Computed values

Crystal & Case & Method & Remark & Vibrational zero-point energy of the vapour relative to the solid [kJ/mol] \\
\hline
solid Na(C10H20O5)(hfac) (C10H20O5 has SMILES C1COCCOCCOCCOCCO1) & disordered molecular crystal modeled as ordered, space group P-1, 2 formula units in the primitive cell & rev-vdW-DF2 & this method missed its lab check on differences between like compounds & -5.3 \\
solid C3H12BN (SMILES [BH3-][NH2+]CCC) & molecular crystal, space group P21/c, 4 formula units per primitive cell & rev-vdW-DF2 & this method missed its lab check on differences between like compounds & -4.1 \\
solid Ti(C5H4tBu)2Cl2 & molecular crystal, P212121, Z = 4 (primitive cell) & rev-vdW-DF2 & this method missed its lab check on differences between like compounds & -3.3 \\
solid Au(C12H27P)(C6H9) (C12H27P has SMILES CC(C)(C)P(C(C)(C)C)C(C)(C)C, C6H9 has SMILES [C-]#CC(C)(C)C) & molecular crystal, Pna2₁ (No. 33), 4 formula units per cell & rev-vdW-DF2 & this method missed its lab check on differences between like compounds & -1.7 \\
solid Fe(tmeda)(hfac)2 & molecular crystal, space group C2/c, 2 formula units per primitive cell & rev-vdW-DF2 & this method missed its lab check on differences between like compounds & -2.9 \\
solid Ni(C9H21Si2)2 (C9H21Si2 has SMILES C[Si](C)(C)C=C[CH-][Si](C)(C)C) & molecular crystal, space group P-1 & rev-vdW-DF2 & this method missed its lab check on differences between like compounds & -2.1 \\